When Pt substituting for Ga in zinc-blende GaSb in F-43m (1 in 16) is calculated with PBEsol (remark: doubtful: it includes the strain energy of another functional's geometry), the substitution energy E_sub is 0.83 eV.